ZrSiC2 in No. 186, (0001) plane strained biaxially by +0.75%
functional: DFT (LDA)
calculated VBM–CBM gap: 0.82 eV

strontium hafnium lead oxide (Sr2HfPbO6) in No. 87, in the unit cell of Sr2HfRuO6
functional: WC
calculated VBM–CBM gap: 2.92 eV

Bi3AlO6 in R3, +1.5% biaxial strain in the (0001) plane
functional: WC
calculated VBM–CBM gap: 2.11 eV

BaSrTi2O6 in P4/mmm
functional: MS2
calculated VBM–CBM gap: 2.17 eV
lab value: Ba0.5Sr0.5TiO3 (alloy, Pm-3m): optical gap = 3.96 eV (film)